HSE06 run on AsCl₂CsF₂ (Cmcm, no. 63) finished: calculated Eg = 5.5 eV
r2SCAN run on S₄Ta₁₄Te₁₈Zn₁₉ (P-4m2, no. 115) finished: formation energy = -0.5 eV per atom
LDA run on Lu4NiN3 (P4mm) finished: volume = 14 Å3/atom
r2SCAN run on titanium carbide (TiC) (P6₃/mmc, no. 194), (11-22) slab finished: E_vac − EF = 2.7 eV [experiment: TiC (Fm-3m): work function 3.5 eV]
r²SCAN+U run on BMoO₃ (Cmcm, no. 63) finished: site magnetic moment (max.) = 1.80 μ_B, μ_0M_s = 0.00 T, E(lowest non-FM order) − E(FM) = -17 meV per magnetic atom
r2SCAN run on Be2Si (Fm-3m) finished: crystal density = 2.07 g/cc, decomposition energy (negative if stable) = 252 meV atom⁻¹, cohesive energy (E_coh) = 3.84 eV per atom, density of states at the Fermi energy = 0.12 per eV per atom
r2SCAN run on Au₄BaK(10-12) surface (P6/mmm, no. 191) finished: surface energy = 0.5 J m-2
phonons alone in r²SCAN, at 300 K run on Ni3Ga2Ge (P6/mmm), spin-orbit: if heavy finished: resistivity due to electron-phonon scattering at 300 K = 9.88 μΩ-cm, electron MFP at 300 K (r²SCAN, incl. SOC correction if any) = 11.7 nm